Simulation summary

Calculations on the zinc rhenium oxide Zn2Re2O7 in Fd-3m with DFT-PBEsol yield a density of 8.040 g/cm³, a mean distance to the nearest neighbour of 1.990 Å, a lattice constant a of 10.05 Å and a mean distance from the Zn site to its 2 nearest neighbours of 2.177 Å.

Calculations on ordered Na0.5Li2.5Bi in P3m1 with DFT-r2SCAN yield an elastic constant C33 of 53.65 GPa, an elastic constant C44 of 13.24 GPa, a Poisson's ratio (Hill average) of 0.190, a longitudinal speed of sound in a polycrystal of 3.399 km/s, a transverse speed of sound in a polycrystal of 2.102 km/s and an elastic Debye temperature of 243.2 K.

Calculations on Al2PAs in P3m1 with MS2 (remark: doubtful: it includes the strain energy of another functional's geometry) yield a formation energy of -0.7 eV per atom.

Calculations on ordered W0.5Mo0.5B2 in P-6m2 with PET-OMat-S (machine-learned potential) yield a volume of 9 Å³ per atom.